Calculated properties

Calculations on splitting of CoH(PF3)3* into co-products CoH(PF3)2* and PF3* on the (0001) face of cobalt with RPBE//rev-vdW-DF2 yield an activation barrier relative to the adsorbed reactant of 0.64 eV.